We ran GGA-PBEsol on Fe2TlS2 (I4/mmm) and found that its formation energy is -0.51 eV per atom. We ran HSE12 on Mg3Y3AgZn2 (P31m) and found that its density of states within about 0.4 eV of the Fermi level is 0.568 states/eV per atom. We ran PBEsol+DMFT on Ba on the Rb site (Ba_{Rb}) in NiRb₂Cl₅ (I4mm, no. 107) (on 1 of 8 sublattice sites) and found that its largest lasting moment of a d shell in the paramagnet is 1.572 μB and its largest instantaneous moment of a d shell is 1.716 μB. When the neutral Nb vacancy (V_{Nb}) (site 2 of 3) in Nb₃Ta₂C₂N₃ (P3m1, no. 156) (calculated in a cell of 40 atoms) is calculated with r²SCAN, the mean outward shift of the defect site's first shell of neighbours is 0.114 Å and the largest shift of a host atom is 0.158 Å. We ran EAM (force field) on Mo₄W₃Ta₂ (P3̄m1, no. 164) (remark: without LO-TO splitting) and found that its highest zone-center phonon is 246 cm⁻¹. We ran HISS on a (110) film of SrMnZrN3 (about 9 Å thick (on the ordered crystal's own axes)) and found that its calculated band gap is 1.62 eV. We ran r²SCAN on Ni6SnTeSe (I4mm) and found that its volume is 14.4 Å³ per atom. We ran GGA-PBEsol on Ti5WRu6 (Immm) (remark: without LO-TO splitting) and found that its highest zone-center phonon is 318 cm⁻¹.